BHN(CH3)2 adsorbed on Mo(110) by rev-vdW-DF2 → shortest bond from adsorbate B to surface Mo 2.15 Å, shortest bond from adsorbate H to surface Mo 1.94 Å, shortest bond from adsorbate N to surface Mo 2.36 Å, B-H bond length within the adsorbate 1.30 Å, B-N bond length within the adsorbate 1.47 Å, N-C bond length within the adsorbate 1.48 Å